| Crystal | Space group | System | Theory | Remark | Result |
|---|---|---|---|---|---|
| GaN:Be,Ti (4.17 and 4.17 cat%, respectively), layered hexagonal structure with the layers fixed flat | - | stress-free, Ga44Be2Ti2N48 SQS supercell, one configuration | DFT-PBEsol | not checked against measurements | energy difference from the wurtzite phase, E − E_wurtzite 413.5 meV per formula unit |
| perovskite SrZrO3:(La,K) with 1 La and 1 K on the Sr sublattice, 8 formula units | - | min-energy config. found, stress = 0, SG Pm, axes apc ≤ bpc ≤ cpc | DFT (LDA) | the same calculation in PBEsol on the r2SCAN+rVV10 structure missed its lab check | aa component of the electronic dielectric tensor 4.68; relative permittivity at optical frequencies for E ∥ b 4.70; clamped-ion dielectric constant in the c direction 4.72 |
| cluster of 6 Bi atoms on W(110) precovered with 0.5 ML of O at threefold sites in a (2×1) pattern | - | most stable cluster geometry obtained, surface reaction not included | RPBE | the same calculation in r2SCAN+rVV10 missed its lab check; a larger cell may hold a lower, longer shape; the flat form isn't level | fragmentation energy, N → 4 + 2 atoms, both fragments adsorbed -0.10 eV |
| pristine aluminum (111) substrate | - | C atom (in C4H10Ga; bonded to 3 H and C; one of 2 alike) of reacted GaEt3 (split into C4H10Ga (on Al) and C2H5 (on Al)), surface coverage 0.91 nm⁻² | r2SCAN ΔSCF on r2SCAN+rVV10 geometries | its lab check passed, but had no case like this; other products may be lower | C 1s core-level binding energy relative to EF (calibrated against one experimental peak) 284.70 eV |
| Cl diffusion along the coincidence interface of Cu(111) with two sheets of 2H-MoS2 | - | domain-matched at 19:12 surface unit cells, 6.6° twist, MoS2 carrying strains of -0.2% and -0.2% | RPBE+D4 | the same calculation in r2SCAN missed its lab check; an idealized interface | migration barrier of the Cl_Cu–V_Cu complex in the [-101] direction 1.15 eV; migration barrier of the Cl_Cu–V_Cu complex in the [1-21] direction 1.15 eV |
| amorphous Ga-Zn oxide (Ga:Zn = 1:5) | - | O atom (neighbours Zn at 1.91 Å (which has 4 O), Zn at 1.95 Å (4 O), Zn at 1.99 Å (4 O), Zn at 2.05 Å (4 O)), defect-free, quenched sample 7, 1 eV broadening, energy scale calibrated to ZnO's measured peak | LAK with a full core hole on r2SCAN geometries | not checked against measurements; a learned potential made the glass | cross section at the 1st of 3 maxima in the O K-edge NEXAFS spectrum 1.09 Mb; O K-edge XAS intensity at the top of peak 2 of 3 (as a cross section) 0.91 Mb; O K-edge absorption cross section at the 3rd of 3 peaks 0.42 Mb |
| HfSiO4 | I41/amd | F on O's site next to interstitial H, charge +1, spin 1/2, about C1 symmetry, nucleus: Hf with 8 O at 2.11 to 2.27 Å, 4.11 Å from the atom with the most spin | DFT-HSE06 | this charge is never the stable one; the isotropic part lacks core polarization | isotropic hyperfine coupling constant of ¹⁷⁷Hf 7.68 MHz; ¹⁷⁷Hf dipolar HFC A_dip (A∥ = A_iso + 2A_dip) 0.84 MHz |
| bare C54-phase TiSi2(001) | - | surface Ti atom (bonded to H and 8 Si, and to Se of the adsorbate; level with the adsorbate-free surface's top heavy atom) beside reacted H2Se (split into HSe (on Si and Ti) and H (on Si and Ti)), surface coverage 0.64 nm⁻² | PBEsol ΔSCF on r2SCAN+rVV10 geometries | its lab check passed, but had no case like this; the thin slab distorts; the surface is metastable, as it has a lower form; its calibration, in a metal, may not carry over; other products may be lower | Ti 2p3/2 core-level binding energy relative to EF (calibrated against one experimental peak) 453.93 eV |
| In_Hf near the a-HfO2/a-InGa3Zn2O8 interface | - | a-HfO2 side, 5.7 Å from interface 1, site with 7 O nearest neighbors | HISS | one site in one model; a metastable level in HSE06; involves a charge at which the stack's own anions bond to each other; the same calculation in HSE06 missed its lab check | thermodynamic transition level ε(+1/0) relative to the valence band maximum of amorphous InGa3Zn2O8 2.77 eV |
| Si nitride Si-N scission by H3PO4 (Si(NH2)3-NH2 cluster, aqueous phase) | - | no extra explicit waters, [etchant] = 1 mol/L, by an associative mechanism | ωB97M-V/C-PCM//B3LYP-D4 | this method missed its lab check | Gibbs free energy of the reactant complex relative to the separated reactants at 25 °C -15.3 kJ/mol; Gibbs free energy of the first transition state (Si-O bond formation and H transfer) relative to the separated reactants at 25 °C 1.7 kJ/mol; Gibbs free energy of the intermediate (adduct) relative to the separated reactants at 25 °C -77.4 kJ/mol; Gibbs free energy of TS2 (Si–N bond cleavage) relative to the separated reactants at 25 °C -51.2 kJ/mol; G_rel of the product complex (25 °C, reference: infinitely separated reactants) -91.1 kJ/mol |
| InP | No. 186 | hexagonal wurtzite, tensile loading parallel to [10-10], cell otherwise free to deform | HSE06 on r2SCAN geometries | on a coarse k-mesh that may miss the band edges | Eg at σ_max(r2SCAN) 0.08 eV |
| hexagonal La2O3 | P-3m1 | N on O's site next to a vacancy of O, charge 0, spin 1/2, on the O site with 6 La at a mean 2.73 Å and the O site with 4 La at a mean 2.39 Å, about Cs symmetry, nucleus: La with 7 O at 2.35 to 2.75 Å, 3.82 Å from the atom with the most spin, mean of 2 alike | DFT-HSE06 | the isotropic part lacks core polarization | lanthanum-139 principal hyperfine constant closest to zero 11.1 MHz; lanthanum-139 principal hyperfine constant A2 (second largest in magnitude) 11.2 MHz; eigenvalue of the ¹³⁹La hyperfine interaction tensor with the largest absolute value 11.7 MHz |
| monoclinic ZrO2 | P21/c | Cl on O's site next to Mg on Zr's site, charge 0, spin 1/2, on the O site with 3 Zr at a mean 2.09 Å, about C1 symmetry, nucleus: O with 2 Zr at 2.14 to 2.15 Å and 1 Mg at 2.33 Å, with the most spin | DFT-HSE06 | this charge is never the stable one | ¹⁷O A_iso -46.5 MHz; anisotropic ¹⁷O hyperfine coupling constant b (A∥ = a + 2b) -119 MHz; CQ(¹⁷O) -13.6 MHz; electric field gradient asymmetry parameter 0.26; net unpaired spin inside the atomic Voronoi polyhedron 0.776 electrons; s-orbital spin population in the atom's PAW sphere 0.011 electrons |
| layered hexagonal phase of AlN with an yttrium cation fraction of 8.33%, constrained to stay flat | - | εxx = εyy = -2% referred to the wurtzite phase's (0001) plane, one SQS realization, Al44Y4N48 | r2SCAN+rVV10 | - | average QTAIM atomic charge of Al 2.52 e; average QTAIM atomic charge of Y 1.93 e; average QTAIM atomic charge of N -2.47 e |
| gas-phase protolysis SiH3N(CH3)2 + CH3C(O)OH → SiH2(N(CH3)2)(OC(CH3)(O)) + H2 | - | - | PW6B95-D3(BJ)//ωB97X-D3(BJ) | - | enthalpy change of the reaction at 298 K -100.5 kJ/mol |
| hydroxylated α-Al2O3(0001) (15.3 bridging OH nm⁻²) | - | reaction O-H* + Sn(tBu)(NMe2)3 → O-Sn(tBu)(NMe2)2* + HNMe2 (first ligand exchange), in-plane supercell area of 1.37 nm² | r2SCAN+rVV10 | - | TS bond length of the new H-N bond 1.18 angstrom; TS bond length of the new Sn-O bond 2.20 angstrom; TS bond length of the scissile O-H bond 1.32 angstrom; TS bond length of the scissile Sn-N bond 2.26 angstrom |
| reaction CH3OH* → CH3* + OH* on Mo(321) precovered with 1.2 PhEt per nm² | - | 1.67 nm² cell, PhEt: ethylbenzene | harmonic transition-state theory on RPBE//rev-vdW-DF2 | - | log10 of the forward rate coefficient in s⁻¹ at 200 °C 4.3; log10 of the forward rate coefficient in s⁻¹ at 300 °C 5.7; log10 of the forward rate coefficient in s⁻¹ at 400 °C 6.8; lg(k_rev/s⁻¹) at 300 °C, site-normalised, unit coverages -16.6 |
| F_O in amorphous In-Ga oxide (In:Ga = 3:1) | - | O site with Ga–O = 1.95 Å and In–O = 2.14, 2.26, 2.45 Å before defect formation | DD-PBE0 | a learned potential made the glass; not checked against measurements; one site in one model; includes a lasting rearrangement of the glass | Fermi level, counted upwards from the conduction band minimum, at which the ion takes two electrons and parts into a neutral O vacancy and a distant ion (charge +1) 0.67 eV |
| a 6-atom W cluster on graphene | - | unreacted with the surface | rev-vdW-DF2 | the same calculation in r2SCAN+rVV10 missed its lab check | relative energy of the upright or heaped isomer with respect to the flat-lying isomer -3.51 eV |
| Rh(cod)(Cp)* → Rh(cyclo[CCHCHCHCH])(cod)* + H* on Rh(100) | - | cod: 1,5-cyclooctadiene | optB88-vdW//rev-vdW-DF2 | the same calculation in rev-vdW-DF2 missed its lab check | intrinsic activation energy of the surface step, from the adsorbed reactant 0.80 eV; ETS relative to the gas-phase reactant -1.16 eV |
| amorphous InGaZnO_x (In/Ga/Zn molar ratio 4/1/1) | - | O atom (bonded to 2 In, 1 Ga and 1 Zn; 2.83 Å from the defect) at interstitial H (charge -1; as H on metal; nearest metals Zn at 1.7 Å, In at 1.8 Å, Ga at 2.8 Å, In at 3.3 Å and In at 3.4 Å) | LAK on r2SCAN geometries | such values missed their lab check; a learned potential made the glass; usually not the lowest form at this charge | electric quadrupole coupling constant C_Q of the O-17 nucleus -2.29 MHz |
| amorphous InGaZnO4 of low density (5.24 g/cm³) | - | In atom (with a share of the trapped electrons; neighbours O at 2.07, 2.18, 2.20, 2.37 and 2.37 Å; nearest metal In at 2.83 Å; 2.79 Å from the defect) at interstitial H (charge -1; as a hydroxyl; nearest metals Zn at 2.5 Å, Zn at 2.6 Å, In at 2.8 Å, Ga at 2.9 Å and Zn at 3.1 Å) | HSE06 ΔSCF on r2SCAN geometries | not checked against measurements; a learned potential made the glass; the structure isn't a minimum in HSE06; metals trap two of the electrons, and in HSE06 such forms are almost never as stable as charge +1; without the cell's charged background, about 0.2 eV higher per unit of positive charge | indium 3d core-level binding energy minus its mean value in the film without defects -0.46 eV |
| fluorine at the coincidence-site-lattice interface between copper (111) and tantalum-terminated rock-salt TaN(111) | - | one impurity atom per 0.72 nm², near-coincidence match of 13:9 surface cells, in-plane rotation 13.9°, misfit accommodated by straining TaN -2.3% and -2.3% | DFT-PBEsol | the same calculation in r2SCAN missed its lab check; an idealized interface, with no sites tried inside the TaN; the partner has distorted; the conductor would break within itself first | change in Griffith work of interfacial separation per solute atom (Rice-Wang, negative if embrittling), solute on the TaN fracture surface -3.04 eV |
| initially bare Si(111), with adatoms and rest atoms (2×2), after adsorbing 3.9 HF per nm² | - | 1.53 nm² cell | RPBE//r2SCAN+rVV10 | a rebuilt layer, which a real surface needn't reach; r2SCAN+rVV10 missed its lab check on level shifts | shift of the vacuum level from the unmodified surface, relative to the potential deep in the slab 0.52 eV |